DFT results

r2SCAN+rVV10 with PBEsol's Born charges and ε∞ predicts that a rutile (100) TiO<sub>2</sub>/ZrO<sub>2</sub> SL (2 and 1 cation planes in turn, stress-free, space group Pnn2, the ideal rutile cell's axes, single domain at 0 K and fixed strain) (remark: this method missed its lab check; the rutile cell can't hold a distortion that may lower it; the cell is polar, so this may be a frozen ferroelectric's response; undoped rutile TiO2 comes out much too soft) has a mean static permittivity of 61.8, a static permittivity normal to the layers of 59.0, a static permittivity along a of 59.0, a static permittivity along b of 65.9 and a static permittivity along c of 60.5. PBEsol gives polar o-ZrO<sub>2</sub> co-doped with cation-site Y (6.25%) and anion-site F (3.12%) (no applied stress, one SQS realization with cell contents Zr<sub>30</sub>Y<sub>2</sub>O<sub>62</sub>F<sub>2</sub>) a mean static permittivity (at fixed strain) of 25.7, a static permittivity along the long axis a (at fixed strain) of 22.0, a static permittivity along b (at fixed strain) of 27.9 and a static permittivity along the polar axis c (at fixed strain) of 27.1. r2SCAN+rVV10 gives Hf<sub>0.5</sub>Zr<sub>0.5</sub>O<sub>2</sub> (polar orthorhombic Pca2₁) doped with Cr on 12.5% of the cation sublattice and charge-balanced by vacancies on 3.12% of O sites (no applied stress, one SQS realization with cell contents Hf<sub>14</sub>Zr<sub>14</sub>Cr<sub>4</sub>O<sub>62</sub>) a mean static permittivity (at fixed strain) of 22.8, a static permittivity along the long axis a (at fixed strain) of 19.4, a static permittivity along b (at fixed strain) of 23.2 and a static permittivity along the polar axis c (at fixed strain) of 25.6. r2SCAN gives polar orthorhombic (Pca21) Hf<sub>0.5</sub>Zr<sub>0.5</sub>O<sub>2</sub> with Ge on 6.25% of the cation sites ((001) film, in-plane biaxial strain 0%, a single quasi-random Hf<sub>15</sub>Zr<sub>15</sub>Ge<sub>2</sub>O<sub>64</sub> configuration) (remark: not checked against measurements) a mean static permittivity (at fixed strain) of 25.5, a static permittivity normal to the film (at fixed strain) of 28.2, a mean optical permittivity of 4.82, a static permittivity along the long axis a (at fixed strain) of 19.8, a static permittivity along b (at fixed strain) of 28.5 and a static permittivity along the polar axis c (at fixed strain) of 28.2. r2SCAN gives tetragonal (P42/nmc) Hf0.5Zr0.5O2 with N on 1.56% of the anion sites and F on 1.56% of the anion sites (no applied stress, one SQS realization with cell contents Hf<sub>16</sub>Zr<sub>16</sub>O<sub>62</sub>NF) (remark: the same calculation in r2SCAN+rVV10 missed its lab check; the tetragonal cell is distorted, and is tetragonal only on average; functionals disagree widely) a mean static permittivity (at fixed strain) of 36.8, a lowest principal static permittivity (at fixed strain) of 19.0, a middle principal static permittivity (at fixed strain) of 38.3 and a highest principal static permittivity (at fixed strain) of 53.0. r2SCAN+rVV10 gives P42/nmc tetragonal Hf<sub>0.5</sub>Zr<sub>0.5</sub>O<sub>2</sub>, Ca on 3.12% of cation sites, compensating O vacancies on 1.56% of O sites (in-plane cell vectors of the polar phase's (111) plane scaled by +1% biaxial strain, own orientation of lowest energy, one special quasi-random Zr<sub>16</sub>Hf<sub>15</sub>CaO<sub>63</sub> cell) (remark: this method missed its lab check) a mean static permittivity (at fixed strain) of 66.7, a static permittivity normal to the film (at fixed strain, with its fourfold axis at about 55° to the film's normal) of 36.2, a lowest principal static permittivity (at fixed strain) of 20.3, a middle principal static permittivity (at fixed strain) of 47.0 and a highest principal static permittivity (at fixed strain) of 132.8. LDA gives polar orthorhombic (space group No. 29) HfO<sub>2</sub> with Sn on 3.12% of cation sites and uncompensated V_O on 3.12% of the O sublattice (no applied stress, one SQS realization with cell contents Hf<sub>31</sub>SnO<sub>62</sub>) (remark: not checked against measurements) a mean static permittivity (at fixed strain) of 21.8, a mean optical permittivity of 5.50, a static permittivity along the long axis a (at fixed strain) of 19.7, a static permittivity along b (at fixed strain) of 23.2 and a static permittivity along the polar axis c (at fixed strain) of 22.6. r2SCAN predicts that P42/nmc tetragonal HfO<sub>2</sub>, Fe on 12.5% of cation sites, compensating O vacancies on 3.12% of O sites (no applied stress, one SQS realization with cell contents Hf<sub>28</sub>Fe<sub>4</sub>O<sub>62</sub>) (remark: the same calculation in r2SCAN+rVV10 missed its lab check; the tetragonal cell is distorted, and is tetragonal only on average) has a mean static permittivity (at fixed strain) of 26.5, a lowest principal static permittivity (at fixed strain) of 22.5, a middle principal static permittivity (at fixed strain) of 27.5 and a highest principal static permittivity (at fixed strain) of 29.5. r2SCAN+rVV10 with PBEsol's Born charges and ε∞ gives r-TiO<sub>2</sub> (rutile phase) (single-domain (001) film, -1% epitaxial strain, P42/mnm phase, parent rutile axes a ≤ b, T = 0 K, fixed strain) (remark: this method missed its lab check; functionals disagree over twofold along one direction; undoped rutile TiO2 comes out much too soft) a mean static permittivity of 238, a static permittivity normal to the film of 321, a static permittivity along a of 196, a static permittivity along b of 196 and a static permittivity along c of 321. r2SCAN gives tetragonal (P42/nmc) HfO2 with Al on 6.25% of the cation sites and Nb on 6.25% of the cation sites (clamped to the polar phase's (001) plane at +2% biaxial strain, in its own lowest orientation, one quasi-random Hf28Al2Nb2O64 cell) (remark: the same calculation in r2SCAN+rVV10 missed its lab check; the tetragonal cell is distorted, and is tetragonal only on average) a mean static permittivity (at fixed strain) of 22.5, a static permittivity normal to the film (at fixed strain, with its fourfold axis in the film's plane) of 25.5, a lowest principal static permittivity (at fixed strain) of 16.6, a middle principal static permittivity (at fixed strain) of 22.9 and a highest principal static permittivity (at fixed strain) of 27.9. LDA gives an anatase cell of 8 TiO<sub>2</sub> units with 1 Y and 1 V occupying Ti positions (lowest arrangement found, stress-free, space group Cmm2, the ideal anatase cell's axes a ≤ b, single domain at 0 K and fixed strain) (remark: the same calculation in r2SCAN+rVV10 missed its lab check; functionals disagree over twofold along one direction; functionals give different space groups; the cell is polar, so this may be a frozen ferroelectric's response) a mean static permittivity of 56.2, a static permittivity along a of 102, a static permittivity along b of 45.9 and a static permittivity along c of 20.9. PBEsol predicts that polar orthorhombic (Pca21) ZrO2 with Mg on 3.12% of the cation sites and compensating vacancies on 1.56% of the O sites ((001) film at -1% biaxial strain, one quasi-random Zr31MgO63 cell) (remark: not checked against measurements) has a mean static permittivity (at fixed strain) of 25.4, a static permittivity normal to the film (at fixed strain) of 27.8, a mean optical permittivity of 5.43, a static permittivity along the long axis a (at fixed strain) of 21.6, a static permittivity along b (at fixed strain) of 26.7 and a static permittivity along the polar axis c (at fixed strain) of 27.8. HSE06 predicts that P42/nmc tetragonal ZrO<sub>2</sub>, Yb on 12.5% of cation sites, compensating O vacancies on 3.12% of O sites (no applied stress, one SQS realization with cell contents Zr<sub>28</sub>Yb<sub>4</sub>O<sub>62</sub>) (remark: the same calculation in r2SCAN+rVV10 missed its lab check) has a mean static permittivity (at fixed strain) of 33.8, a lowest principal static permittivity (at fixed strain) of 24.9, a middle principal static permittivity (at fixed strain) of 37.2 and a highest principal static permittivity (at fixed strain) of 39.3. r2SCAN predicts that HfO<sub>2</sub> (polar orthorhombic Pca2₁) doped with Gd on 6.25% of the cation sublattice and charge-balanced by vacancies on 1.56% of O sites ((111) film, in-plane biaxial strain -1%, a single quasi-random Hf<sub>30</sub>Gd<sub>2</sub>O<sub>63</sub> configuration) (remark: not checked against measurements) has a mean static permittivity (at fixed strain) of 21.2, a static permittivity normal to the film (at fixed strain) of 21.8, a mean optical permittivity of 4.67, a static permittivity along the long axis a (at fixed strain) of 18.8, a static permittivity along b (at fixed strain) of 22.6 and a static permittivity along the polar axis c (at fixed strain) of 22.2. r2SCAN+rVV10 predicts that Er-substituted m-phase HfO<sub>2</sub> (P21/c) with an Er cation fraction of 12.5% and a compensating O-vacancy fraction of 3.12% (no applied stress, one SQS realization with cell contents Hf<sub>28</sub>Er<sub>4</sub>O<sub>62</sub>) has a mean static permittivity (at fixed strain) of 17.0, a lowest principal static permittivity (at fixed strain) of 14.7, a middle principal static permittivity (at fixed strain) of 17.4 and a highest principal static permittivity (at fixed strain) of 18.9. PBEsol gives polar orthorhombic (Pca21) Hf0.5Zr0.5O2 with Lu on 12.5% of the cation sites and compensating vacancies on 3.12% of the O sites (stress-free, one quasi-random Hf14Zr14Lu4O62 cell) a mean static permittivity (at fixed strain) of 25.8, a static permittivity along the long axis a (at fixed strain) of 21.5, a static permittivity along b (at fixed strain) of 25.8 and a static permittivity along the polar axis c (at fixed strain) of 30.1.